{"formula": "LaPtZn", "sg": "No. 187", "xc": "r2SCAN meta-GGA", "g(E_F) [per eV per atom]": 0.61}
{"formula": "BaCa7", "sg": "No. 225", "xc": "r2SCAN meta-GGA", "remark": "metallic, and in good metals electrons carry most of the heat", "B/G ratio": 1.74, "v_l [km s⁻¹]": 3.81, "speed of sound (transverse waves) [km s⁻¹]": 2.17, "average speed of sound [km s⁻¹]": 2.41, "Debye temperature [K]": 201, "κ_ph,min [W/(m K)]": 0.35}
{"formula": "Rb4CeDy3S8", "sg": "No. 166", "xc": "r²SCAN+rVV10", "net magnetisation (Dy-4f moments not included) [μB per formula unit]": 1, "net magnetisation with the 4f moments on Dy omitted [T]": 0.026}
{"formula": "Ca2PtCu3Ge4", "sg": "No. 115", "xc": "r2SCAN meta-GGA", "450 nm reflectance [%]": 34, "550 nm reflectance [%]": 63, "633 nm reflectance [%]": 71, "650 nm reflectance [%]": 72}
{"formula": "Rb4Ge3B6O17", "sg": "No. 9", "xc": "r2SCAN meta-GGA", "r²SCAN bandgap excluding SOC [eV]": 4.75}
{"formula": "NiRhSi", "sg": "P4/nmm", "xc": "r2SCAN meta-GGA", "formation energy [eV atom⁻¹]": -0.69}
{"formula": "vanadyl arsenate (VO(AsO4))", "sg": "No. 14", "xc": "HSE06 hybrid DFT", "calculated VBM–CBM gap [eV]": 3.99}
{"formula": "Ba2Sr13", "sg": "No. 2", "xc": "r2SCAN meta-GGA", "C45 [GPa]": -0.3, "C46 [GPa]": 1.3, "C56 [GPa]": 1.4}
{"formula": "TlCuHgBr4", "sg": "No. 11", "xc": "r²SCAN+rVV10", "EFG V_zz (Tl) [×10²¹ V/m²]": 6.76, "thallium electric field gradient (EFG) asymmetry parameter": 0.56, "EFG V_zz (Cu) [×10²¹ V/m²]": 6.71, "copper electric field gradient (EFG) asymmetry parameter": 0.33, "absolute value of eQV_zz/h at the copper nucleus [MHz]": 35.7, "frequency of the uppermost Cu NQR line [MHz]": 18.2}
{"formula": "Hf3Cu4Ge4", "sg": "No. 71", "xc": "r2SCAN meta-GGA", "EFG V_zz (Cu) [×10²¹ V/m²]": -1.44, "copper electric field gradient (EFG) asymmetry parameter": 0.45, "absolute value of eQV_zz/h at the copper nucleus [MHz]": 7.67, "frequency of the uppermost Cu NQR line [MHz]": 3.96}
{"formula": "La2MgPd5", "sg": "No. 107", "xc": "r2SCAN meta-GGA", "C_abs/V of a small sphere in water (400–700 nm) [μm²/μm³]": 17, "C_abs/V of a small sphere in water (700–1350 nm) [μm²/μm³]": 5.6}
{"formula": "CaCoIrP2", "sg": "No. 119", "xc": "r2SCAN meta-GGA", "compression modulus [GPa]": 118}